DFT results

* Cr1 Rb1 S2 (#160), +1% biaxial strain in the (10-10) plane: MS-PBEl maximum spin magnetic moment on a single atom 3.062 μB, energy relative to the unstrained structure 1.433 meV per atom, mean biaxial stress (tension positive) 1.128 GPa
* zircon-type BiVO₄, +2.25% biaxial strain in the (001) plane, other dimensions held: LDA energy relative to the unstrained structure 10.60 meV per atom, mean biaxial stress (tension positive) 5.329 GPa
* ordered CaAuAs₀.₅P₀.₅ (#12): PET-OMat-S+D3(BJ) (machine-learned potential) G_Hill 36.13 GPa, VRH-averaged elastic modulus E 93.21 GPa, highest Γ-point phonon frequency of the simulation cell 305.3 cm^-1, energy of mixing ΔE_mix (reference states: CaAuAs and CaAuP, both in space group P63mc) 2.576 meV per atom, Poisson's ratio (Voigt–Reuss–Hill average) 0.290, longitudinal wave speed c_L in a polycrystal 3.987 km s⁻¹
* Si2 Zr1 (#11): r²SCAN cell parameter a 3.688 angstrom, b lattice parameter 3.668 angstrom, c-axis lattice parameter 7.654 angstrom, ρ 4.870 g/cm³, mean NN distance 2.570 angstrom, mean Si–neighbor distance (8 nearest neighbors) 2.708 angstrom; vs expt.: Si2 Zr1 (orthorhombic, Cmcm): density 4880 kg/m³, or 4.88 g/cm³
* Au2 Ba1 O2 (#141): HSE06 electron effective mass m* 0.34 m_0
* Ag1 Ba1 P3 Si2 (#11): MACE-MPA-0 (machine-learned potential) lowest optical-branch frequency at the BZ center (negative for an imaginary mode) 32.82 cm^-1
* Bi1 F6 Ga1 (#148), +1% biaxial strain in the (11-20) plane, other dimensions held: HSE06 mean NN distance 1.944 angstrom, min. Bi–1NN distance 2.265 angstrom, longest Bi–neighbour distance in the first coordination sphere 2.271 angstrom
* ordered IrSbTe₀.₂₅Se₀.₇₅ (#146): MS2 (remark: doubtful: it includes the strain energy of another functional's geometry) ΔH_f -0.45 eV per atom
* Sb1 Sc2 Te1 (#123): LDA mean density of states in a window of roughly ±0.2 eV centred on E_F 0.466 states/eV per atom, avg. Fermi velocity v_F 5.616 10⁵ m/s
* Cs1 F6 I1 (#166): SevenNet-l3i5 (machine-learned potential) G_Hill 5.80 GPa, VRH-averaged elastic modulus E 15.38 GPa, elastic stiffness c11 29.01 GPa, elastic stiffness c12 13.33 GPa, elastic stiffness c13 5.51 GPa, elastic stiffness c33 27.08 GPa
* Sc2SSe2 (Immm): MS0 electron effective mass m* 0.50 m_0
* In2 Y2 Zr1 (#71): PBEsol ΔH_f -0.33 eV per atom